Simulation summary

crystal & case & theory & remark & result \\
\hline
an Al vacancy near the interface of SiO2 on the polar faces of Al0.25Ga0.75N & 5.9 Å into the Al0.25Ga0.75N from interface 1, the metal face, (0001), of Al0.25Ga0.75N against SiO2, at a site bonded to 4 N & DFT-HSE06 & one site in one model; not converged with the cell's size; an unsure charge correction; this method missed its lab check & transition level above valence band of Al0.25Ga0.75N (-1/-2) 1.65 eV; transition level below conduction band of Al0.25Ga0.75N (-1/-2) 2.07 eV; transition level above valence band of amorphous SiO2 (-1/-2) 2.54 eV; transition level below conduction band of amorphous SiO2 (-1/-2) 4.93 eV; transition level above valence band of Al0.25Ga0.75N (-2/-3) 2.15 eV; transition level below conduction band of Al0.25Ga0.75N (-2/-3) 1.57 eV \\
V_N near the Al$_2$O$_3$/Al$_{0.25}$Ga$_{0.75}$N(0001) interface & Al$_2$O$_3$/Al$_{0.25}$Ga$_{0.75}$N(0001) (Ga face) interface 1, site in the Al$_{0.25}$Ga$_{0.75}$N 1.5 Å from the interface, 1 Al + 3 Ga neighbours & HISS & one site in one model; a metastable level in HSE06; the defect moves or rebonds away from this site; a lower state of another sort isn't counted; not converged with the cell's size; the same calculation in HSE06 missed its lab check & transition level above valence band of Al0.25Ga0.75N (+3/+2) 2.12 eV \\